formula; symmetry; method; volume [Å³/atom]
PbLaS; P4/nmm; r²SCAN+rVV10; 27.6
monoclinic K6FeW2O12 (potassium iron tungsten oxide); C2/m, #12; r²SCAN+U; 17.7